DFT results

ZnCu2CaBa2O6 in P4/mmm, no. 123 was studied in r²SCAN, where its bulk over shear modulus equals 2.56, its longitudinal sound speed equals 5.00 km/s, its transverse sound speed equals 2.53 km/s, its mean sound speed equals 2.84 km/s, its Debye temperature equals 340 K and its minimum lattice thermal conductivity equals 0.90 W/(m K).
Within r²SCAN, Al5RuSc in P4/mmm, no. 123 (remark: metallic, and in good metals electrons carry most of the heat) is found to have a bulk over shear modulus of 1.50, a longitudinal sound speed of 7.24 km/s, a transverse sound speed of 4.30 km/s, a mean sound speed of 4.76 km/s, a Debye temperature of 552 K and a minimum lattice thermal conductivity of 1.3 W/(m K).